Mo3Ru3Al5 [Cm] by PET-OMat-S (machine-learned potential) -> lowest zone-center optical phonon frequency (negative if imaginary) 83.30 cm-1
trigonal ordered Cd₀.₅Zn₀.₅S [P3m1, No. 156] by r²SCAN -> lowest zone-center optical phonon frequency (negative if imaginary) 53.03 cm-1
Ru4GeSi3 [R3], +3% biaxial strain in the (0001) plane, other dimensions held by HSE06 (remark: doubtful) -> calculated bandgap energy 0.60 eV
trigonal Pb₂Si₄CGe₅ [P3m1, No. 156] by PET-OMat-S (machine-learned potential) -> lowest zone-center optical phonon frequency (negative if imaginary) 14.77 cm-1
Co3AlB [Pm-3m] by PBE -> highest spin moment of any atom 0.402 Bohr magnetons
monoclinic Na₆SiWO₈ [P2, No. 3], +1% (100) biaxial strain by PET-OMAD-S (machine-learned potential) -> elastic strain energy 0.949 meV atom⁻¹, average in-plane stress (tensile positive) 1.272 GPa
monoclinic ordered Sc₀.₅Al₀.₅N [C2/m, No. 12], -1.6% (010) biaxial strain by PBE -> distance from nitrogen to the furthest atom in its first coordination sphere 2.243 angstrom, lattice strain Δd/d_0 of the (010) planes 0.703 %
SnCdO2 [P4mm], at 1.5 GPa by PBE+D3(BJ) -> volume per atom 16.2 Å³ per atom
IrPt [R-3m], +3% biaxial strain in the (10-10) plane, other dimensions held by r²SCAN -> lowest zone-center optical phonon frequency (negative if imaginary) 91.95 cm-1
LaRhSi3 [I4mm] by PET-MAD-S 1.6 (machine-learned potential) -> volume per atom 17.8 Å³ per atom
trigonal LuAlP₂ [P3m1, No. 156] by PBE -> electron effective mass 0.50 mₑ
SnO2 [P6222] by PBE -> lowest zone-center optical phonon frequency (negative if imaginary) -93.56 cm-1, direction-averaged optical dielectric constant 3.100, long-wavelength refractive index n_∞ averaged over polarisation directions 1.761; vs observed: SnO2 (P42/mnm): refractive index 2 (mean index); SnO2 (rutile, P42/mnm): electronic permittivity 4 (directional average)
Ga2TeSe [P-6m2], P-6m2 order with 35% unlike pairs by PBE+rVV10L (remark: doubtful: it includes the strain energy of another functional's geometry) -> total energy minus that of the P6̄m2 configuration in which 30% of pairs are unlike 0.416 meV atom⁻¹
orthorhombic NiCu₃ [Cmmm, No. 65], under an applied pressure of 1.5 GPa by r²SCAN -> distance from nickel to the furthest atom in its first coordination sphere 2.874 angstrom, volume change -0.827 %
orthorhombic ordered Mg₀.₂₅Cd₀.₇₅S [Amm2, No. 38] by PBE -> unit cell dimension a 4.157 angstrom, b-axis lattice constant 8.305 angstrom, c 11.73 angstrom, calculated density 4.018 g cm⁻³, mean distance to the closest neighbouring atom 2.517 angstrom
tetragonal Ba₃ZnP₂O [P4/mmm, No. 123] by PBE0 -> calculated bandgap energy 2.03 eV